Simulation summary

Task: estimate the DFT (PBEsol) result for ordered Al0.25In0.75P [P-43m].
Answer: v_t (polycrystal) 2.864 km/s and Debye temperature from elastic constants 329.9 K

Q: What does SevenNet-l3i5 (machine-learned potential) give for CsKSiF6 [F-43m]?
A: The v_t (polycrystal) is 1.249 km/s and the Debye temperature from elastic constants is 158.2 K.

Task: estimate the MACE-MPA-0 (machine-learned potential) result for Si3GeC2O2S2 [P1].
Answer: v_t (polycrystal) 3.578 km/s and Debye temperature from elastic constants 460.0 K

Task: estimate the DFT (PBE) result for Hg3Zn3Se3TeS2 [P31m].
Answer: v_t (polycrystal) 1.696 km/s and Debye temperature from elastic constants 189.8 K

Q: What does r²SCAN+D3(BJ) give for Sc3In2GaN6 [R3]?
A: The v_t (polycrystal) is 3.218 km/s and the Debye temperature from elastic constants is 446.4 K.

Q: What does PET-OMAD-S (machine-learned potential) give for ordered Mg0.75Zn0.25SiN2 [P1]?
A: The v_t (polycrystal) is 5.393 km/s and the Debye temperature from elastic constants is 812.8 K.

Q: What does MACE-MPA-0 (machine-learned potential) give for ordered NaO3I0.75Br0.25 [R3]?
A: The v_t (polycrystal) is 1.941 km/s and the Debye temperature from elastic constants is 251.2 K.

Q: What does Tersoff (force field) give for SiC3 [Imm2]?
A: The v_t (polycrystal) is 11.77 km/s and the Debye temperature from elastic constants is 1904 K.